Compound; Space group; Theory; Result
Ca1 O4 Rh2; Pnma; DFT-r2SCAN; "ρ 6.74 g/cm³; cohesive energy 5.12 eV per atom"
Al2 N4 Ni1 Zr1; Pc; DFT-r2SCAN; "ρ 4.98 g/cm³; ΔE vs. competing phases 93 meV atom⁻¹; cohesive energy 5.84 eV per atom"